Simulation summary

[r²SCAN] MgSc₂SnSi (Pmc2₁): formation energy from the elements = -0.61 eV per atom
[r²SCAN] ordered Sr₀.₅Ca₁.₅PtCuAl₄ (Cm): formation energy from the elements = -0.63 eV per atom
[HSE06] ordered Cs₀.₂₅K₀.₇₅AcCl₄ (R3̄m): formation energy from the elements = -2.45 eV per atom
[PBEsol] BaZn₂Ge₂O₇ (Cmcm): formation energy from the elements = -1.93 eV per atom